{"compound": "orthorhombic LiEuTiO4", "space_group": "Pbcm", "method": "DFT (r2SCAN)", "elastic constant (C44) [GPa]": 83.6, "elastic constant (C55) [GPa]": 67.9, "elastic constant (C66) [GPa]": 84.5}
{"compound": "orthorhombic MgNiIn2", "space_group": "Cmcm", "method": "DFT (r2SCAN)", "elastic constant (C44) [GPa]": 28.3, "elastic constant (C55) [GPa]": 48.5, "elastic constant (C66) [GPa]": 29.0}
{"compound": "triclinic IrTeSe2", "space_group": "P1", "method": "DFT (r2SCAN)", "elastic constant (C44) [GPa]": 31.9, "elastic constant (C55) [GPa]": 15.1, "elastic constant (C66) [GPa]": 21.5, "elastic constant (C14) [GPa]": -0.4, "elastic constant (C15) [GPa]": 0.0, "elastic constant (C16) [GPa]": 12.9}
{"compound": "triclinic CH4O7P2Pu", "space_group": "P-1", "method": "r2SCAN+rVV10", "elastic constant (C11) [GPa]": 111, "elastic constant (C12) [GPa]": 29.6, "elastic constant (C13) [GPa]": 35.7, "elastic constant (C22) [GPa]": 121, "elastic constant (C23) [GPa]": 37.5, "elastic constant (C33) [GPa]": 122}
{"compound": "SrSn", "space_group": "Pnma", "method": "DFT (r2SCAN)", "elastic constant (C11) [GPa]": 60.6, "elastic constant (C12) [GPa]": 22.1, "elastic constant (C13) [GPa]": 21.2, "elastic constant (C22) [GPa]": 76.3, "elastic constant (C23) [GPa]": 19.6, "elastic constant (C33) [GPa]": 62.3}
{"compound": "triclinic C22H24N2O8", "space_group": "P-1", "method": "r2SCAN+rVV10", "elastic constant (C11) [GPa]": 23.4, "elastic constant (C12) [GPa]": 10.3, "elastic constant (C13) [GPa]": 23.0, "elastic constant (C22) [GPa]": 14.0, "elastic constant (C23) [GPa]": 7.6, "elastic constant (C33) [GPa]": 53.2}
{"compound": "Ba2Pt3O8", "space_group": "C2/m", "method": "DFT (r2SCAN)", "elastic constant (C11) [GPa]": 146, "elastic constant (C12) [GPa]": 73.2, "elastic constant (C13) [GPa]": 94.7, "elastic constant (C22) [GPa]": 193, "elastic constant (C23) [GPa]": 101, "elastic constant (C33) [GPa]": 190}
{"compound": "MgPt6Al5", "space_group": "C2/m", "method": "DFT (r2SCAN)", "elastic constant (C46) [GPa]": 0.8}